Calculations on the neutral Va_V defect in orthorhombic intermetallic VMo2 in #63 (36-atom cell) with HISS yield a density of states within about 0.4 eV of the Fermi level of 0.514 states/eV per atom.
With HSE06, we obtain for Ru3PtNi2 in Pmma a calculated band gap of 0.00 eV.